With r2SCAN+U, we obtain for CoAl$_{2}$BO$_{6}$ [No. 62] a bulk elastic modulus of 218 GPa.